r2SCAN meta-GGA predicts that an O atom (bonded to 3 Ga at 1.80 to 1.89 Å) in a-Ga<sub>2</sub>O<sub>3</sub> (sample 2, generated by quenching, no defect introduced) (remark: such values missed their lab check; a learned potential made the glass) has a ¹⁷O QCC (C_Q) of 4.28 MHz and an EFG tensor asymmetry of 0.47.
rev-vdW-DF2 predicts that adsorbed BH<sub>3</sub> on Ir(111) with preadsorbed F at 13.6 atoms/nm² (cell cross-section 1.03 nm^2) has a Bader charge on the adsorbate (net) of 0.13 e, a change in surface work function after adsorption of -0.20 eV and a wavenumber of the stiffest harmonic adsorbate mode of 2465 cm-1.